DFT-r2SCAN gives trigonal KSrTlCl<sub>6</sub> (No. 149) an E<sub>form</sub> of -1.83 eV atom⁻¹.